DFT results

AlN, manganese replacing aluminum (Mn_Al), charge 0, spin 2, about C3v symmetry, nucleus: N with 3 Al at 1.86 to 1.89 Å and 1 Mn at 1.99 Å, 1.99 Å from the atom with the most spin, mean of 3 alike; HSE06; site-projected net spin of p character (PAW sphere): 0.022 electrons
monoclinic HfO₂, copper-lanthanum pair (Cuᵢ–La_Hf), charge -1, spin 1/2, about C1 symmetry, nucleus: O with 4 Hf at 2.08 to 2.32 Å and 1 Cu at 2.23 Å, 2.23 Å from the atom with the most spin; HSE06 (remark: this charge is never the stable one); site-projected net spin of p character (PAW sphere): 0.052 electrons
monoclinic Ga₂O₃, calcium-aluminum pair (Ca_Ga–Al_Ga), charge +1, spin 1, on the Ga site with 6 O at a mean 2.00 Å and the Ga site with 6 O at a mean 2.00 Å, about C1 symmetry, nucleus: O with 1 Ga at 1.92 Å, 1 Al at 1.96 Å and 1 Ca at 2.31 Å, 3.71 Å from the atom with the most spin; HSE06; site-projected net spin of p character (PAW sphere): 0.665 electrons
monoclinic ZrO₂, silicon-nitrogen pair (Si_Zr–N_O), charge 0, spin 1/2, on the O site with 4 Zr at a mean 2.21 Å, about C1 symmetry, nucleus: N with 1 Si at 1.77 Å and 3 Zr at 2.42 to 2.86 Å, part of the defect and with the most spin; HSE06 (remark: this charge is never the stable one); site-projected net spin of p character (PAW sphere): 0.506 electrons
α-Al₂O₃, gallium-carbon pair (Ga_Al–C_Al), charge +3, spin 1, about C1 symmetry, nucleus: O with 3 Al at 1.88 to 2.02 Å, with the most spin; HSE06; site-projected net spin of p character (PAW sphere): 0.631 electrons
GaN, strontium replacing gallium (Sr_Ga), charge 0, spin 1/2, about Cs symmetry, nucleus: N with 3 Ga at 1.96 to 1.98 Å and 1 Sr at 2.32 Å, with the most spin; HSE06; site-projected net spin of p character (PAW sphere): 0.522 electrons
HfZrO4 in Pc, Sc on Hf's site next to Y on Zr's site, polar orthorhombic phase, Hf and Zr in alternate (001) planes, charge -1, spin 1/2, about C1 symmetry, nucleus: O with 1 Sc at 2.12 Å, 1 Hf at 2.17 Å and 1 Y at 2.37 Å, with the most spin; HSE06 (remark: this charge is never the stable one); site-projected net spin of p character (PAW sphere): 0.630 electrons
beta-Si₃N₄, mercury replacing silicon (Hg_Si), charge 0, spin 1, about Cs symmetry, nucleus: N with 3 Si at 1.72 to 1.73 Å, 4.79 Å from the atom with the most spin, mean of 2 alike; HSE06; site-projected net spin of p character (PAW sphere): 0.043 electrons
ZrSiO4 in I41/amd, N on O's site, charge +2, spin 1/2, about C1 symmetry, nucleus: O with 1 Si at 1.60 Å and 2 Zr at 2.15 to 2.35 Å, 2.5 Å from the atom with the most spin; HSE06 (remark: a lower, rearranged state exists); site-projected net spin of p character (PAW sphere): 0.040 electrons
HfSiO₄ in I4₁/amd, hydrogen-yttrium pair (Hᵢ–Y_Hf), charge +1, spin 1/2, about C1 symmetry, nucleus: O with 1 Si at 1.60 Å, 1 Hf at 2.17 Å and 1 Y at 2.33 Å, 2.55 Å from the atom with the most spin; HSE06; site-projected net spin of p character (PAW sphere): 0.040 electrons
c-BN, boron-on-nitrogen antisite defect (B_N), charge +3, spin 1/2, about C1 symmetry, nucleus: N with 4 B at 1.48 to 1.58 Å, 2.69 Å from the atom with the most spin; HSE06 (remark: this charge is never the stable one); site-projected net spin of p character (PAW sphere): 0.021 electrons
MgO, vacancy-scandium pair (V_Mg–Sc_Mg), charge +2, spin 3/2, about C2v symmetry, nucleus: O with 6 Mg at 2.08 to 2.14 Å, 2.93 Å from the atom with the most spin, mean of 4 alike; HSE06; site-projected net spin of p character (PAW sphere): 0.029 electrons